With PBEsol on HSE06 geometries, we obtain for the N–vacancy complex (NGe–VGe) in diamond-cubic Ge (at the measured lattice, charge -2, spin 1/2, about Cs symmetry, nucleus: Ge with 4 Ge at 2.46 to 2.53 Å, 2.53 Å from the atom with the most spin, mean of 2 alike) (remark: probably depends on the cell's size; sensitive to the k-mesh; the isotropic part lacks core polarization) an isotropic hyperfine coupling A_iso of the ⁷³Ge nucleus of -22.7 MHz and a ⁷³Ge dipolar hyperfine constant T (A∥ = a_iso + 2T) of -2.79 MHz.

Calculations on BAs (F-43m) with C on 3.12% of the As sites (1.1×10²¹ cm⁻³) (periodic array of neutral dopants, at the undoped r2SCAN lattice, no spin-orbit coupling) with HSE06 on r2SCAN geometries (remark: this method missed its lab check) yield a computed carrier-induced bandgap shift at matched hole density (undoped host, uniform neutralising background) of -0.014 eV, a Drude effective mass of the pure host with as many valence-band holes on a homogeneous negative background of 0.350 m0 and an unscreened plasma frequency ħω_p (undoped host, same hole density, compensating jellium) of 2.12 eV.

With r2SCAN+rVV10, we obtain for the reaction Si-C + H2S → Si-SH + H-C of one molecule with one Si-C bond in non-crystalline silicon oxycarbide containing 9 atom % C but no H (simulation cell Si₄₂C₁₀O₆₄) (at one 1.93 Å bond picked as typical, with the attacked Si bonded to 2 O and 2 C, and the leaving C to 4 Si at angles of 108°, 111° and 127° to the bond, before the molecule comes) (remark: the glass is a bond-switching model) an atoms-in-molecules (AIM) charge on the Si undergoing attack of 3.00 e and a Bader charge of the leaving carbon of -2.74 e.

Calculations on a Zn atom (bonded to 4 O; 2.42 Å from the defect) at interstitial H (charge -1; as a hydroxyl; nearest metals Zn at 2.3 Å, Zn at 2.4 Å, Ga at 2.6 Å, Zn at 2.6 Å and In at 3.0 Å) in amorphous indium gallium zinc oxide with an atomic ratio of In:Ga:Zn = 1:3:6 with r²SCAN (remark: such values missed their lab check; a learned potential made the glass; metals trap two of the electrons, and in HSE06 such forms are almost never as stable as charge +1; includes a lasting rearrangement of the glass) yield a QCC C_Q for Zn-67 of -15.0 MHz and an asymmetry parameter of the nuclear quadrupole interaction of 0.44.

With r²SCAN, we obtain for a Ga atom (bonded to 4 O; to 5 O without the defect; 2.28 Å from the defect) at an O vacancy (charge 0; the missing O was bonded to 2 Ga and 1 Zn; nearest metals Zn at 1.6 Å, Ga at 1.7 Å, Ga at 2.3 Å, Ga at 2.8 Å and Zn at 3.7 Å) in amorphous indium gallium zinc oxide with an atomic ratio of In:Ga:Zn = 1:2:1 (remark: such values missed their lab check; a learned potential made the glass) a ⁷¹Ga quadrupole coupling constant (C_Q) of 21.9 MHz and an asymmetry parameter of the nuclear quadrupole interaction of 0.19.

Calculations on interstitial Ga near the interface of amorphous HfO2 on amorphous In3GaZn2O8 (0.6 Å into the amorphous In3GaZn2O8 from interface 2, bonded to 6 O at charge +3) with HSE (remark: one site in one model) yield an integrated spin density in charge state +3 of 0.00 Bohr magnetons, a shortest interatomic distance from the Ga atom to a bonded neighbour, O, charge state +3 of 1.873 Å and an intrinsic atomic orbital (IAO) partial charge of Ga in charge state +3 of 0.92 e.

With r²SCAN, we obtain for P42/nmc tetragonal Hf₀.₅Zr₀.₅O₂ containing 3.12% calcium and 6.25% tantalum on the metal sites (stress-free, one quasi-random Zr15Hf14Ta2CaO64 cell) (remark: not checked against measurements; the tetragonal cell is distorted, and is tetragonal only on average) a minimum pseudocubic lattice parameter of 5.098 Å, an intermediate pseudo-cubic cell parameter of 5.101 Å and a max(a_pc, b_pc, c_pc) of 5.185 Å.

Calculations on an S vacancy with added H near the interface of amorphous SiO₂ on monolayer MoS₂ (1.5 Å into the monolayer MoS2 from interface 1) with HSE06+D3(BJ) (remark: one site in one model; not checked against measurements) yield a dissociation energy for release of a free H atom, defect charge q = +1 in both initial and final states of 3.48 eV, a dissociation energy for release of a free H atom, defect charge q = 0 in both initial and final states of 2.81 eV, a passivation energy relative to a free H atom (positive for binding), E_F at the valence-band edge of monolayer MoS₂ of 3.42 eV and a binding energy of H relative to the free atom (positive = bound), Fermi energy at the gap centre of monolayer MoS₂ of 2.81 eV.

With RPBE//r2SCAN+rVV10, we obtain for the reaction Si3H8(g) → SiH(SiH3)2* + H* (dissociative adsorption) at two neighbouring top atoms (bare Si and bare Si) on otherwise hydrogen-terminated Si(111) surface (1.15 nm² cell) (remark: r2SCAN+rVV10 missed its lab check on barriers; a lower path may exist) a forward reaction barrier from the adsorbed state of 0.15 eV, a TS energy vs. separated reactants of 0.30 eV, a ΔE‡_rev of 2.19 eV and a ΔE‡_overall, largest rise from any state to a subsequent one of 0.30 eV.

Calculations on the reaction Zr* + 4 F* + 4 HI(g) → ZrI4(g) + 4 HF(g) at the added Zr atom (originally bonded to 6 F) on β-ZrF₄(100) bearing one additional ZrF₄ unit (1.54 nm² cell) with RPBE//r2SCAN+rVV10 (remark: r2SCAN+rVV10 missed its lab check on which materials etch) yield an overall reaction energy, normalised to the number of atoms removed of 1.19 eV.

Calculations on a Tc-for-Si substitution (TcSi) in α-quartz O₂Si (No. 154) (net spin 1 μB at charge +2 and 2 μB at charge +1) with HISS (remark: such values missed their lab check) yield a relaxation energy in charge state +2, from the equilibrium geometry of charge state +1 of 1.19 eV, a Huang–Rhys factor S for relaxation in charge state +2 from the geometry of charge state +1 of 25, an effective phonon frequency ħΩ for charge state +2 in the +2/+1 configuration coordinate diagram of 38 meV, a relaxation energy in charge state +1, from the equilibrium geometry of charge state +2 of 1.31 eV, a Huang–Rhys factor S for relaxation in charge state +1 from the geometry of charge state +2 of 26 and an effective phonon frequency ħΩ for charge state +1 in the +2/+1 configuration coordinate diagram of 43 meV.

With HSE, we obtain for the vacancy–vacancy complex (VSe–VZn) in zinc-blende SeZn (No. 216) (in its lowest form at each charge) (remark: not checked against measurements) a Fermi level above E_V at which the stable charge state changes between +1 and 0, for a hydrostatic volume change of -1.5% of 0.064 eV, a Fermi level above E_V at which the stable charge state changes between +1 and 0, for a hydrostatic volume change of +1.5% of 0.125 eV, an E_v-referenced +1/0 charge-state transition energy at +2% biaxial strain in the (001) plane, most favourable orientation of 0.073 eV, a defect level E(+1/0) − E_v in the most stable orientation, uniaxially stressed along [110] to -1% strain of 0.054 eV and a defect level E(+1/0) − E_v in the most stable orientation, uniaxially stressed along [110] to +1% strain of 0.092 eV.